Compound & Symmetry & Case & Theory & Bader charge of Zr (ground state) [e] & Change in the Bader charge of Zr (from the perfect crystal) [e] \\
\hline
monoclinic ZrO2 & P21/c & Ge on Zr's site next to N on O's site, charge +1, on the O site with 3 Zr at 2.05 to 2.16 Å, atom: Zr with 6 O at 2.03 to 2.30 Å and 1 N at 2.26 Å, 2.3 Å from the defect & r²SCAN & 2.62 & -0.05 \\